Formula & Symmetry & Case & Functional & Remark & Result & experimental value \\
\hline
I2 N1 Pb1 Y1 & P$\bar{6}$m2 & - & revTPSS & doubtful & density of states within about 0.2 eV of the Fermi level 0.251 states/eV per atom & - \\
C2 Cr1 Ta1 & P$\bar{6}$m2 & - & DFT (PBE) & - & density of states within about 0.2 eV of the Fermi level 0.678 states/eV per atom; mean Fermi velocity 3.460 10⁵ m/s & - \\
Cu3 Pt1 & Pm$\bar{3}$m & - & DFT (LDA) & - & density of states within about 0.2 eV of the Fermi level 0.413 states/eV per atom & - \\
WMo2 & P-3m1 & +1% biaxial strain in the (0001) plane, other dimensions held & DFT (PBEsol) & - & density of states within about 0.2 eV of the Fermi level 0.570 states/eV per atom; mean Fermi velocity 7.399 10⁵ m/s; energy relative to the unstrained cell 5.724 meV/atom; mean in-plane stress, positive in tension 6.312 GPa & - \\
GeSi3C4 & Pmm2 & at 4 GPa & DFT (LDA) & - & density of states within about 0.2 eV of the Fermi level 0.177 states/eV per atom & - \\
Ag1 Nb2 Ru3 & R$\bar{3}$m & - & DFT (LDA) & - & density of states within about 0.2 eV of the Fermi level 1.630 states/eV per atom & - \\
rock-salt CdO & - & - & DFT (PBE) & - & density of states within about 0.2 eV of the Fermi level 0.044 states/eV per atom & - \\
Al1 As1 Ga1 N1 & P3m1 & +2% biaxial strain in the (0001) plane & DFT (r2SCAN) & - & density of states within about 0.2 eV of the Fermi level 0.106 states/eV per atom; energy relative to the unstrained cell 7.864 meV/atom; mean in-plane stress, positive in tension 3.713 GPa & - \\
Cl1 Co2 N1 & P3m1 & - & DFT (PBEsol) & doubtful & density of states within about 0.2 eV of the Fermi level 1.043 states/eV per atom; mean Fermi velocity 1.309 10⁵ m/s; spin polarisation near the Fermi level -37.84 %; largest spin moment on one atom 1.624 μB & - \\
Au1 Cu1 Pd2 Sn2 & P$\bar{3}$m1 & at 5 GPa & DFT (PBE) & - & density of states within about 0.2 eV of the Fermi level 0.267 states/eV per atom & - \\
Br2 Cu1 & P4/mmm & - & GFN1-xTB (tight binding) & - & density of states within about 0.2 eV of the Fermi level 0.508 states/eV per atom; mean Fermi velocity 4.090 10⁵ m/s; elastic constant C11 149.6 GPa; elastic constant C12 44.98 GPa; elastic constant C13 2.05 GPa; elastic constant C33 20.51 GPa & - \\
fcc Ni & - & - & DFT (PBE) & - & density of states within about 0.2 eV of the Fermi level 1.675 states/eV per atom; mean Fermi velocity 2.821 10⁵ m/s; spin polarisation near the Fermi level -79.02 %; shear modulus (Hill average) 96.15 GPa; Young's modulus (Hill average) 248.9 GPa; elastic constant C11 281.6 GPa & shear modulus = 80 GPa, Young's modulus = 200 GPa (fcc), C11 = 250 GPa (298 K) \\
Hf1 Si1 Ta1 Zr1 & Pm & - & DFT (r2SCAN) & - & density of states within about 0.2 eV of the Fermi level 0.842 states/eV per atom & - \\
Ag1 Al1 Cu1 & P3m1 & at 9 GPa & DFT (r2SCAN) & - & density of states within about 0.2 eV of the Fermi level 0.274 states/eV per atom; mean Fermi velocity 9.615 10⁵ m/s & - \\
Ge1 Ir1 Pt1 Si1 & Pm & +1% biaxial strain in the (010) plane & DFT (PBE) & - & density of states within about 0.2 eV of the Fermi level 0.183 states/eV per atom; energy relative to the unstrained cell 2.637 meV/atom; mean in-plane stress, positive in tension 2.728 GPa & - \\
Co2 Ge1 Ni2 Pb1 & P3m1 & at 10 GPa & DFT (r2SCAN) & - & density of states within about 0.2 eV of the Fermi level 0.751 states/eV per atom & - \\